Crystal	Symmetry	System	Theory	Surface energy γ [J/m²]
Ti3Si	P42/n	(1 3 0) face	DFT (r2SCAN)	2.10
beta-YAl3	R-3m	(0001) surface	DFT (PBEsol)	1.36
Nb5GaSn2	I4/mcm	(1 1 2) face	r2SCAN+rVV10	2.23
LaOsGe3	I4mm	(1 0 5) face	DFT (PBEsol)	1.45
Na2MgBr4	Pbam	(1 1 1) face	r2SCAN+rVV10	0.28
Sr2MgH6	P-3m1	(11-21) face	DFT (r2SCAN)	0.57
ZnMnSi2O6	C2/c	(0 1 0) face	r2SCAN+U	0.87
Cu21Ag19	P1	(0 1 0) face	DFT (r2SCAN)	1.19
CdIn2Br4	Pbam	(0 0 1) face	DFT (r2SCAN)	0.13
RbSnO(AsO4)	Pna21	(1 1 0) face	DFT (r2SCAN)	0.97
HfBe8Sn7As16	I-4	(1 1 2) face	DFT (r2SCAN)	0.92
LiMg6ScO8	Fm-3m	(210) surface	DFT (r2SCAN)	1.72
IrAl3	P63/mmc	(20-21) face	DFT (r2SCAN)	1.42
PbTi2SnO6	P4mm	(0 0 1) face	DFT (r2SCAN)	0.51
BaPt2Ga3	Cmcm	(1 0 0) face	DFT (r2SCAN)	0.86
Hf6PtAl2	P-62m	(10-10) face	DFT (r2SCAN)	2.04